interstitial O atom in the vicinity of the a-SiO2/a-InGaZnO4 interface, amorphous InGaZnO4 side of interface no. 2, distance 6.2 Å, bonding environment (1 In, 1 O, 1 Zn) for q = +2 and (2 Ga, 1 In, 1 Zn) for q = -2 by hybrid DFT (HSE06) (remark: one site in one model; the defect moves or rebonds away from this site; not converged with the cell's size; an unsure charge correction; this method missed its lab check; includes rebonding) → offset ΔQ of the potential energy minima in the configuration coordinate diagram, +2/0 23.4 amu^½ Å
α-quartz SiO2, Cu_i, net magnetization 1 μB (q = 0), 0 μB (q = -1), metastable geometry for q = -1 by HISS (remark: one charge is never the lowest (negative U)) → generalized coordinate change ΔQ, charge states 0/-1 3.32 amu^½ Å, max. atomic displacement, 0/-1 0.28 angstrom
zinc blende SiGe, Cr_Si, atomically ordered alloy, net magnetization 2 μB/cell (q = 0), 3 μB/cell (q = -1) by DFT (r2SCAN) (remark: may be a broken-symmetry spin state) → generalized coordinate change ΔQ, charge states 0/-1 2.54 amu^½ Å, max. atomic displacement, 0/-1 0.14 angstrom
ZnO, Mn_Zn, total spin moment of 3 μB in the +2 charge state and 4 μB in the +1 charge state by HISS → generalized coordinate change ΔQ, charge states +2/+1 1.99 amu^½ Å, max. atomic displacement, +2/+1 0.19 angstrom
interstitial H near the interface of Al2O3 on As-terminated In0.5Ga0.5As(001), d = 1.2 Å into In0.5Ga0.5As from interface #2, lower As-term. In0.5Ga0.5As(001) face/Al2O3, CN = 1 (As) for q = +1, CN = 1 (As) for q = -1 by hybrid DFT (HSE06) (remark: one site in one model; one charge is only metastable; this method missed its lab check; includes rebonding) → offset ΔQ of the potential energy minima in the configuration coordinate diagram, +1/0 13.9 amu^½ Å
diamond cubic Si in Fd-3m, interstitial Rh, net spin 2 μB at charge +1 and 1 μB at charge 0 by hybrid DFT (HSE06) → generalized coordinate change ΔQ, charge states +1/0 1.67 amu^½ Å, max. atomic displacement, +1/0 0.14 angstrom
monoclinic HfO2 in P21/c, interstitial N, net spin 1 μB at charge 0 and 0 μB at charge -1 by hybrid DFT (HSE06) → generalized coordinate change ΔQ, charge states 0/-1 3.91 amu^½ Å, max. atomic displacement, 0/-1 0.37 angstrom
oxygen vacancy close to the Si(001)–SiO2 interface in structural model 3, within a-SiO2, 5.6 Å beyond interface 1, first shell of 2 Si by hybrid DFT (HSE06) (remark: one site in one model; one charge is only metastable; not converged with the cell's size; this method missed its lab check; includes rebonding) → offset ΔQ of the potential energy minima in the configuration coordinate diagram, +1/0 15.4 amu^½ Å
β-Ga2O3, C_i, total spin moment of 0 μB in the +4 charge state and 1 μB in the +3 charge state by hybrid DFT (HSE06) (remark: one charge is never the lowest (negative U)) → generalized coordinate change ΔQ, charge states +4/+3 2.93 amu^½ Å, max. atomic displacement, +4/+3 0.24 angstrom
alpha-Al2O3, Br_O, total spin moment of 1 μB in the 0 charge state and 0 μB in the -1 charge state by hybrid DFT (HSE06) (remark: one charge is never the lowest (negative U)) → generalized coordinate change ΔQ, charge states 0/-1 1.90 amu^½ Å, max. atomic displacement, 0/-1 0.20 angstrom
beta-Si3N4 in No. 176, Si_i, total spin moment of 0 μB in the +2 charge state and 1 μB in the +1 charge state by hybrid DFT (HSE06) → generalized coordinate change ΔQ, charge states +2/+1 2.43 amu^½ Å, max. atomic displacement, +2/+1 0.37 angstrom
4H-SiC, N_i, net magnetization 1 μB (q = 0), 0 μB (q = -1), metastable geometry for q = -1 by DFT (r2SCAN) → generalized coordinate change ΔQ, charge states 0/-1 2.16 amu^½ Å, max. atomic displacement, 0/-1 0.38 angstrom
wurtzite GaN in P63mc, Tc on Ga's site, net spin 1 μB at charge +1 and 0 μB at charge 0 by HISS → generalized coordinate change ΔQ, charge states +1/0 1.04 amu^½ Å, max. atomic displacement, +1/0 0.07 angstrom
H_i in the interfacial region of Si4O5N2 on Si(001), 0.9 Å into the Si from interface 2, bonded to 1 N at charge +1, bonded to 1 Si at charge -1 by hybrid DFT (HSE06) (remark: one site in one model; its depth differs with its charge; this method missed its lab check; includes rebonding) → offset ΔQ of the potential energy minima in the configuration coordinate diagram, +1/-1 3.9 amu^½ Å
V_O near the orthorhombic Hf0.5Zr0.5O2(100)/amorphous SiO2 interface, within a-SiO2, 4.4 Å beyond interface 1, first shell of 2 Si by hybrid DFT (HSE06) (remark: one site in one model; a metastable level; this method missed its lab check; includes rebonding) → offset ΔQ of the potential energy minima in the configuration coordinate diagram, +1/0 7.3 amu^½ Å
monoclinic ZrO2 in No. 14, Co_Zr, total spin moment of 4 μB in the -1 charge state and 3 μB in the -2 charge state by HISS → generalized coordinate change ΔQ, charge states -1/-2 2.02 amu^½ Å, max. atomic displacement, -1/-2 0.19 angstrom